Co segregated to the (21-31) twin boundary in hexagonal close-packed Ru, substituting for Ru, 3.21 solute atoms per nm² by GGA-PBEsol (remark: the functionals differ on the solute's moment) → magnetic moment of the Co solute 0.00 μB